Calculations on B4P3Sb (#38) with r2SCAN+rVV10 yield a computed width of the largest electronic gap close to EF of 0.545 eV and a computed HOMO-LUMO gap of 0.545 eV. Calculations on P on the S site in NiN2S2 (#12) (x_P = 12.5%) with TASK yield a computed width of the largest electronic gap close to EF of 0.490 eV and a computed HOMO-LUMO gap of 0.000 eV. With HSE06, we obtain for a neutral Se vacancy (next to 2 Hf and 1 Zr) in a sheet of Hf2ZrSe6 (27-atom cell) a computed width of the largest electronic gap close to EF of 1.491 eV. Calculations on GeS2 (#7) with HSE06 yield a computed width of the largest electronic gap close to EF of 3.558 eV and a computed HOMO-LUMO gap of 3.558 eV. In the lab, GeS2 (phase not stated) shows a band gap of 3.4 eV.